DFT results

Formula  Space group  Case  Method  Remark  Surface energy per unit area [J/m²]  measured
Fe (0 0 1) surface  Fm-3m, #225  3.4 Å film  PET-MAD-S 1.6 (machine-learned potential)  -  3.42  Fe (Im-3m): mean surface energy 2.17 J/m²
wurtzite GaAs (11-20) surface  -  10.0 Å film  PBE+D3  doubtful: it includes the strain energy of another functional's geometry  0.69  GaAs (F-43m): surface energy 0.76 J/m² ((110) face, fracture surface energy)
Ta2NbSi6  C222  (001) surface, 19.8 Å film  PET-OMat-S (machine-learned potential)  -  2.01  -
intermetallic Ni3Fe (1 0 0) surface  Pmmn, #59  8.0 Å film  PW91  doubtful: it includes the strain energy of another functional's geometry  2.21  -
intermetallic RuNi (10-10) surface  R-3m, #166  6.1 Å film  DFT-PBE  -  2.48  -
SrPbCl4 (strontium lead chloride)  R-3m, #166  (11-20)-oriented surface, 5.0 Å film  r2SCAN+rVV10+SOC  doubtful: it includes the strain energy of another functional's geometry  0.26  -
α-MoSi2 (0 0 1) surface  I4/mmm, #139  7.9 Å film  PET-OMat-S (machine-learned potential)  -  2.11  -
t-Te (0001) surface  -  13.9 Å film  LAK  doubtful: it includes the strain energy of another functional's geometry  0.52  -